Simulation summary

## AuIrO2 (P63/mmc)
r2SCAN results
electron effective mass m*: 0.62 mₑ

## Sr<sub>2</sub>RuH<sub>6</sub> (Fm-3m), ε<sub>biax</sub> = +3% in the (001) plane
r2SCAN results
lowest optical phonon frequency at Γ (imaginary shown as negative): 121.7 cm⁻¹
one-third of the trace of the high-frequency dielectric tensor: 3.937
direction-averaged n(0): 1.984
optical birefringence (extraordinary minus ordinary): -0.011

## MgIn<sub>2</sub> (R32)
r2SCAN results
cell volume per atom: 24 Å3/atom

## BaSrMgB2S6 (Cm)
WC results
cell volume per atom: 21 Å3/atom

## Bi<sub>3</sub>GaSe<sub>6</sub> (R3m), in the Bi<sub>3</sub>InSe<sub>6</sub> lattice
HSE06+D3(BJ) results
calculated minimum vertical band gap: 0.678 eV

## AcAgOS (P4/nmm)
PBEsol results
remark: without LO-TO splitting
highest-frequency Γ mode without LO–TO splitting: 441 cm⁻¹

## Ag<sub>2</sub>GaBS<sub>4</sub> (I-4)
HSE06 results
remark: doubtful: it includes the strain energy of another functional's geometry
enthalpy of formation: -0.5 eV per atom

## CaCdZnS<sub>3</sub> (Cm)
PBEsol results
ε<sub>s</sub>: 8

## AlScInN3 (P2/m)
PBEsol results
K<sub>0</sub>: 209 GPa

## LaAuSeTe (R-3m)
r2SCAN results
remark: without LO-TO splitting
highest-frequency Γ mode without LO–TO splitting: 171 cm⁻¹

## CClF<sub>3</sub> (Cmc2<sub>1</sub>), under 8 GPa pressure
HSE06+D3 results
lattice constant a: 6.349 Å
unit-cell edge length b: 8.763 Å
lattice parameter c: 4.247 Å
theoretical density: 2.936 g/cm^3
average nearest-neighbour interatomic distance: 1.406 Å
d<sub>min</sub>(F–first shell): 1.329 Å

## PdCu<sub>5</sub> (P-62m)
PBEsol results
ab-plane electron-phonon resistivity at 300 K: 2.673 μΩ-cm
ρ<sub>c</sub> (phonon-limited, 300 K): 3.382 μΩ-cm
λ: 0.144
electron mean free path at 300 K: 29.02 nm